Simulation summary

formula; case; method; remark; result
CF3C(O)2CHC(O)O(ads) on Cu(111); -; optB88-vdW//rev-vdW-DF2; the same calculation in rev-vdW-DF2 missed its lab check; formation energy (against H2O(g), CH4(g), HF(g) and H2(g)) 8.18 eV
BO(ads) on Mo(111); -; rev-vdW-DF2; this method missed its lab check; formation energy (against BH3(g), H2O(g) and H2(g)) -2.86 eV
Si(CH3)2(OC(CH3)(CHC(CH3)(O))) adsorbed on Ru(0001); -; optB88-vdW//rev-vdW-DF2; the same calculation in rev-vdW-DF2 missed its lab check; formation energy (against CH4(g), H2O(g), SiH4(g) and H2(g)) 2.46 eV
F on O's site in amorphous In-Zn oxide (In:Zn = 5:1); at an O site originally bonded to Zn at 1.86 Å, Zn at 1.98 Å, In at 2.04 Å, Fermi level at the conduction band minimum, against ½F2 and ½O2; r²SCAN; "a learned potential made the glass; not checked against measurements; one site in one model"; formation energy (charge +1) -1.85 eV
oxygen interstitial defect in a-In-Ga-O, In/Ga = 2/1; at a site where it rests at charge 0 as a peroxide ion, with O bonded to Ga at 1.90 Å, In at 2.28 Å, and O bonded to Ga at 1.89 Å, In at 2.48 Å, Fermi level at the conduction band minimum, against ½O2; HSE06 (relaxed in HSE06); "a learned potential made the glass; not checked against measurements, and a related check on crystals missed; one site in one model; a lower form of another sort isn't counted; the glass itself moved as HSE06 relaxed it"; formation energy (charge -1) 0.60 eV
CH2CCHC(ads) on Rh(111); -; RPBE//rev-vdW-DF2; the same calculation in rev-vdW-DF2 missed its lab check; formation energy (against CH4(g) and H2(g)) 5.35 eV
AlHCp adsorbed on Al/Ni-terminated NiAl(110); -; rev-vdW-DF2; "this method missed its lab check; some starts fell apart, so it may be short-lived"; formation energy (against Al(s), CH4(g) and H2(g)) 4.68 eV
NbBr adsorbed on the (10-12) facet of NbSi2 with Si as the terminating layer; -; r2SCAN+rVV10//rev-vdW-DF2; the same calculation in rev-vdW-DF2 missed its lab check; formation energy (against Nb(s), HBr(g) and H2(g)) -2.27 eV
HCO adsorbed on Si-terminated CoSi2(111); -; r2SCAN+rVV10//rev-vdW-DF2; the same calculation in rev-vdW-DF2 missed its lab check; formation energy (against CH4(g), H2O(g) and H2(g)) 1.49 eV
CH3CCH2 adsorbed on the (110) facet of Al3Ti with Al as the terminating layer; -; optB88-vdW//rev-vdW-DF2; the same calculation in rev-vdW-DF2 missed its lab check; formation energy (against CH4(g) and H2(g)) 2.78 eV
near-interface oxygen vacancy in a-HfO2/a-InGa3Zn2O8; 1.0 Å into the amorphous HfO2 from interface 1, at a site bonded to 3 Hf, Fermi level at the VBM of amorphous InGa3Zn2O8, against O2 molecules; r²SCAN; "one site in one model; not checked against measurements"; "formation energy (charge +1) 3.59 eV; formation energy (charge 0) 6.67 eV"
O_i in a-In-Ga-Zn-O (In:Ga:Zn = 1:2:1); at a site where it rests at charge 0 as a peroxide ion, with O bonded to In at 2.14 Å, In at 2.20 Å, and O bonded to Zn at 2.01 Å, Zn at 2.21 Å, In at 2.25 Å, Fermi level at the conduction band minimum, against ½O2; HISS; "a learned potential made the glass; not checked against measurements, and a related check on crystals missed; a single hole may be bound too weakly; one site in one model"; formation energy (charge -1) 0.09 eV
MoCp2 adsorbed on Mo/N-terminated β-Mo2N(001); -; r2SCAN+rVV10//rev-vdW-DF2; the same calculation in rev-vdW-DF2 missed its lab check; formation energy (against Mo(s), CH4(g) and H2(g)) 10.03 eV
oxygen interstitial defect in a-Ga-Zn-O, Ga/Zn = 1/5; at a site where it rests at charge 0 as a peroxide ion, with O bonded to Zn at 2.03 Å, Zn at 2.04 Å, Zn at 2.06 Å, and O bonded to Zn at 1.93 Å, Zn at 2.10 Å, Fermi level at the conduction band minimum, against ½O2; DD-PBE0; "a learned potential made the glass; not checked against measurements, and a related check on crystals missed; a single hole may be bound too weakly; one site in one model"; formation energy (charge -1) -0.49 eV
AlCl2(ads) on Co(0001); -; r2SCAN+rVV10//rev-vdW-DF2; "the same calculation in rev-vdW-DF2 missed its lab check; some starts fell apart, so it may be short-lived"; formation energy (against Al(s), HCl(g) and H2(g)) -3.65 eV
V_O-2H complex in a-InZnO with In:Zn = 1:3; mean over sites, Fermi level at the conduction band minimum, against ½O2 and ½H2; HSE06 (relaxed in HSE06); "a learned potential made the glass; not checked against measurements"; "formation energy (charge +2) 2.16 eV; formation energy (charge 0) 3.72 eV"
a vacancy of Nb in amorphous NbN; mean over sites; RPBE on r2SCAN geometries; "not checked against measurements; a learned potential made the glass; sites were chosen for an easy hop of the host's atom"; formation energy (against bulk Nb) 0.99 eV
interstitial O in amorphous InGaZnO4; at a site where it rests at charge 0 as a peroxide ion, with O bonded to Ga at 1.96 Å, Zn at 2.07 Å, In at 2.38 Å, and O bonded to Ga at 2.05 Å, Ga at 2.12 Å, In at 2.38 Å, Fermi level at the conduction band minimum, against ½O2; DD-PBE0; "a learned potential made the glass; not checked against measurements, and a related check on crystals missed; one site in one model"; formation energy (charge 0) 0.78 eV
interstitial H near the interface of HfO2 on In-terminated InP(001); 1.5 Å into the InP from interface 2, the lower cation-terminated (001) face of InP against HfO2, bonded to 1 P at charge +1, bonded to 1 P at charge -1, Fermi level at the VBM of InP, against H2 molecules; r²SCAN; "one site in one model; a charge may be bound only by the small cell; not checked against measurements"; formation energy (charge 0) 0.74 eV
nitrogen vacancy near the Si4O5N2/Si(001) interface; 1.7 Å into the amorphous Si4O5N2 from interface 1, at a site bonded to 3 Si, Fermi level at the VBM of Si, against N2 molecules; HISS; "one site in one model; not converged with the cell's size; not checked against measurements"; formation energy (charge -1) 5.72 eV
Ru(cyclo[CH2CHCHCHCHCH]) adsorbed on Al-terminated RuAl(100); -; optB88-vdW//rev-vdW-DF2; the same calculation in rev-vdW-DF2 missed its lab check; formation energy (against Ru(s), CH4(g) and H2(g)) 5.77 eV
O vacancy near the interface of HfO2/SiO2 on the Si(001) substrate; 2.7 Å into the amorphous SiO2 from interface 2, the first interface of SiO2 with HfO2, at a site bonded to 2 Si, Fermi level at the VBM of Si, against O2 molecules; r²SCAN; "one site in one model; not converged with the cell's size; not checked against measurements"; formation energy (charge +2) 5.97 eV
oxygen interstitial defect in a-In-Ga-O, In/Ga = 1/1; at a site where it rests at charge 0 as a peroxide ion, with O bonded to Ga at 1.89 Å, In at 2.21 Å, and O bonded to In at 2.15 Å, Ga at 2.27 Å, In at 2.37 Å, Fermi level at the conduction band minimum, against ½O2; HISS; "a learned potential made the glass; not checked against measurements, and a related check on crystals missed; one site in one model"; "formation energy (charge 0) 1.30 eV; formation energy (charge -2) -1.37 eV"
CoI adsorbed on Co/Si-terminated CoSi(100); -; rev-vdW-DF2; this method missed its lab check; formation energy (against Co(s), HI(g) and H2(g)) -1.23 eV